Simulation summary

| Compound | Case | Method | Shortest bond from adsorbate Sc to surface Al [Å] | Shortest bond from adsorbate Sc to surface Sc [Å] | Shortest bond from adsorbate O to surface Sc [Å] | Longest C-C bond length within the adsorbate [Å] | Longest Sc-O bond length within the adsorbate [Å] | Longest C-O bond length within the adsorbate [Å] |
|---|---|---|---|---|---|---|---|---|
| Sc(acac) adsorbed on Al/Sc-terminated Al3Sc(111) | acac: acetylacetonate | rev-vdW-DF2 | 2.76 | 3.32 | 2.27 | 1.50 | 2.13 | 1.32 |